Simulation summary

the reaction HCOOH* → CHOH* + O* on Ru(0001) precovered with 2.5 acac per nm², 1.59 nm² cell, acac: acetylacetonate / harmonic transition-state theory on r2SCAN+rVV10//rev-vdW-DF2 (remark: the same calculation in rev-vdW-DF2 missed its lab check on clean surfaces' barriers) / log10 of the forward rate constant in s⁻¹ (200 °C): 3.6 / log10 of the forward rate constant in s⁻¹ (300 °C): 5.3 / log10 of the forward rate constant in s⁻¹ (400 °C): 6.4 / log10 of the backward rate constant in s⁻¹ (300 °C, per site at unit coverages): -2.2
a-SiO2 terminated by OSi(CH3)3 (2.1 nm⁻²) and OH (2.1 nm⁻²), O atom (in C5H8O2; bonded to H and C; donating an H bond to O) of reacted acetylacetone (enol) (turned into C6H11O2 (with CH3 from the slab, on Si)), coverage 0.69 per nm² / r2SCAN ΔSCF on r2SCAN+rVV10 geometries (remark: not checked against measurements; one small patch, and a learned potential made the glass; the surface is metastable, as it has a lower form; other products may be lower) / core-level O 1s binding-energy shift (relative to O bonded to H and C in gaseous Hacac): -0.95 eV / initial-state part of the O 1s shift (relative to O bonded to H and C in gaseous Hacac): -0.51 eV / final-state (screening) part of the O 1s shift (relative to O bonded to H and C in gaseous Hacac): -0.44 eV
C (Fd-3m), N on C's site next to a vacancy of C, charge 0, spin 1/2, about Cs symmetry, nucleus: C with 4 C at 1.54 to 1.56 Å, 2.43 Å from the atom with the most spin, mean of 2 alike / r2SCAN on HSE06 geometries (remark: may be spin-contaminated) / net spin on the atom (in its Voronoi cell): 0.038 electrons
reaction H3PO4 + Sn(OH)3(OSnF3) → SnF3(OP(O)(OH)2) + Sn(OH)4 in aqueous solution, undissociated molecules at 1 mol/L in pure water, no explicit solvent / LC-ωPBE-D3(BJ)/SMD//B3LYP-D4 (remark: checked against only a few measurements) / Gibbs energy of reaction at 25 °C: 8.9 kJ/mol
uncovered (0001) face of cobalt, C atom (bonded to H and 2 C, and to Co of the surface; C-C 1.42 to 1.44 Å, C-surface Co 2.04 Å; one of 3 alike) of intact adsorbed aniline, coverage 1.19 per nm² / PBEsol ΔSCF on r2SCAN+rVV10 geometries (remark: not checked against measurements) / core-level C 1s binding-energy shift (relative to C bonded to H and 2 C in gaseous aniline, a mean over 3 such atoms, after adding the adsorbate-free surface's work function): -0.22 eV
OH-terminated α-Al2O3(0001) with 15.3 bridging OH nm⁻², band of the O-H stretch of weakly hydrogen-bonded OH bonded to two Al (2 modes per cell) at the reacting site before the step O-H* + O-HfCl3* → (O)2HfCl2* + HCl (earlier: HfCl4 binds at O-H and loses Cl as HCl), 1.4 nm² cell / GGA-PBEsol / mean length of the stretching bonds: 0.978 Å
Si(100)-(2×1), with one H on each dimer atom, reaction Si-H* + In(acac)3 → Si-In(acac)2* + Hacac (ligand exchange on a hydrogen-ended surface), 1.18 nm² cell / r2SCAN+rVV10 / length of the new In-Si bond in the product: 2.55 Å
orthorhombic TiSi2 (Cmcm), I diffusing interstitially, at rest I takes a site of Si and pushes that atom out, in the fastest direction, along [001] / RPBE + harmonic transition-state theory on rescaled r2SCAN geometries and vibrations (remark: not checked against measurements; the lowest interstitial has a host atom off its site, which may take a high barrier to reach; the small cell strains the interstitial, raising its energy; the small cell strains the saddle, raising its energy; a lower path may have been missed; most of the impurity would be trapped at vacancies, so a measured diffusivity would be lower; reaching this path from the most stable site may cost more) / log10 of the diffusivity in m²/s (100 °C): -35.3 / log10 of the diffusivity in m²/s (400 °C): -22.6 / log10 of the diffusivity in m²/s (800 °C): -16.8 / activation energy of diffusion (Arrhenius slope at 400 °C): 2.11 eV / log10 of the diffusion prefactor D0 in m²/s (400 °C): -6.9
interstitial O in amorphous In-Zn oxide (In:Zn = 5:1), at a site where it rests at charge 0 as a peroxide ion, with O bonded to In at 2.26 Å, In at 2.33 Å, and O bonded to Zn at 2.06 Å, In at 2.29 Å, In at 2.36 Å, Fermi level at the conduction band minimum, against ½O2 / HSE06 (relaxed in HSE06) (remark: a learned potential made the glass; not checked against measurements, and a related check on crystals missed; one site in one model; includes a lasting rearrangement of the glass) / formation energy (charge -2): -0.74 eV
zb-AlN:Be,Ti with Be on 25% and Ti on 25% of cation sites, stress-free, one quasi-random Al24Be12Ti12N48 cell / r2SCAN+rVV10 (remark: not checked against measurements) / energy relative to the wurtzite phase: 73.6 meV per formula unit
W at the Σ = 17 (410)[001] symmetric tilt boundary in face-centered cubic Cu, substituting for Cu, 3.79 solute atoms per nm² / r2SCAN + Landauer transport (remark: this method missed its lab check on pure metals' clean boundaries; may not be converged) / specific resistance added to the clean boundary's: 0.644 fΩ m² / specific resistance: 0.773 fΩ m² / mean electron reflection probability: 46.7 % / Landauer conductance per area: 0.6050 ×10¹⁵ S/m²
amorphous oxide of In and Zn in the atomic ratio 2:1, O atom (bonded to 2 In and 2 Zn at 1.93 to 2.19 Å), defect-free, quenched sample 5 / r²SCAN (remark: such values missed their lab check; a learned potential made the glass) / quadrupole coupling C_Q of ¹⁷O: -1.84 MHz / field-gradient asymmetry η: 0.56
(111)-oriented nickel with a clean surface, etch step SF6(g) → 3 F (each on 1 Ni) + SF3 (near the surface, with no covalent bond to it), where the SF3 is held as a cation (SF6 breaking its S-F bond), 0.83 nm² cell / r2SCAN+rVV10 / F-S distance at the transition state (a bond that the reaction breaks): 1.71 Å / lower bound on the transition state's imaginary frequency: 430 cm-1
pristine AlN (10-10) facet, Cl atom (bonded to 2 Al of the surface) of the adsorbed product of the step TiCl4 → TiCl3* + Cl*, coverage 1.08 per nm² / PBEsol ΔSCF on r2SCAN+rVV10 geometries (remark: its lab check passed, but had no case like this; the product may have lower forms) / core-level Cl 2p3/2 binding energy (from the vacuum level of the adsorbate-free surface, calibrated to one measured line): 203.63 eV
Au(111) at a terrace loading of 0.9 F/nm², etch step *AuF + *F → AuF2(g) (the Au is an adatom, and takes F from the terrace), 1.16 nm² cell / r2SCAN+rVV10 (remark: not checked against measurements) / activation barrier: 0.30 eV / reverse barrier (from the adsorbed products): 0.75 eV
zinc-blende GaSb (F-43m), Be on Ga's site next to Te on Sb's site, charge 0, C3v symmetry, local vibrational mode: the 2nd highest of 2 / RPBE at r2SCAN's lattice / harmonic wavenumber (64-site cell, one k-point): 387 cm-1